Calculated properties

W(110)/amorphous Al₂O₃/W(110) MIM structure, IF1
functional: r²SCAN
remark: one small model of the interface
areal number density of W-Al interface bonds (electrode to oxide): 12.3 per nm²
⟨d(W-Al)⟩ for bonds from the electrode to the oxide: 2.89 angstrom
areal number density of W-O interface bonds (electrode to oxide): 13.2 per nm²
⟨d(W-O)⟩ for bonds from the electrode to the oxide: 2.16 angstrom